First-principles data

compound, symmetry, case, theory, surface energy [J/m2]
rhombohedral GaTe, "R3m, rhombohedral", (11-20) face, r2SCAN+rVV10, 0.7
cubic Ga2V3N, "P4_132, cubic", (221) face, r2SCAN, 1.9
rhombohedral VZrC2, "R-3m, rhombohedral", (10-14) face, r2SCAN, 1.4
rhombohedral Al3Ti2Hf3, "R-3m, rhombohedral", (01-18) face, r2SCAN, 1.8